{"compound": "Sc2ZrPd", "space_group": "P4/mmm", "system": "+0.5% biaxial strain in the (001) plane", "method": "r2SCAN", "volume [Å3/atom]": 20.9}
{"compound": "Ni3PtCu4", "space_group": "No. 10", "method": "EAM (force field)", "Hill shear modulus [GPa]": 67.30, "Young's modulus (Voigt–Reuss–Hill average) [GPa]": 176.7, "VRH Poisson's ratio": 0.313, "polycrystalline P-wave velocity [km s⁻¹]": 4.680, "isotropic aggregate VS [km s⁻¹]": 2.443, "elastic Debye temperature θD [K]": 360.4}
{"compound": "Ir3Pd", "space_group": "Pmmn", "method": "PBEsol", "B0 [GPa]": 333}
{"compound": "Hg3SnTe3S", "space_group": "No. 8", "method": "PBEsol", "calculated energy gap [eV]": 0.00}
{"compound": "Ti3Pd5", "space_group": "No. 123", "system": "-1.2% strain applied along the [100] axis", "method": "HSE06", "volume [Å3/atom]": 15.3}
{"compound": "MnNi6Al", "space_group": "No. 123", "system": "lattice parameters set to MnNi6In values", "method": "r2SCAN", "density of states within about 0.2 eV of the Fermi energy [states/eV per atom]": 0.555, "spin polarization P close to the Fermi level [%]": -27.41, "largest single-site spin moment (m_max) [Bohr magnetons]": 3.758}
{"compound": "InSO3H", "space_group": "No. 2", "method": "optB86b-vdW", "electron effective mass [m_e]": 0.77}
{"compound": "CrCo2", "space_group": "No. 63", "method": "PET-OMat-S (machine-learned potential)", "Hill shear modulus [GPa]": 113.5, "Young's modulus (Voigt–Reuss–Hill average) [GPa]": 289.6, "VRH Poisson's ratio": 0.276, "polycrystalline P-wave velocity [km s⁻¹]": 6.439, "isotropic aggregate VS [km s⁻¹]": 3.583, "elastic Debye temperature θD [K]": 540.2}